{"formula": "AuSc4TeSe2", "sg": "P2/m", "case": "197Au Mössbauer spectrum", "xc": "r²SCAN", "ΔEQ(Au) [mm/s]": -3.03, "principal EFG component Vzz at the Au site [×10²¹ V/m²]": -27.2, "EFG asymmetry parameter η at the Au site": 0.55}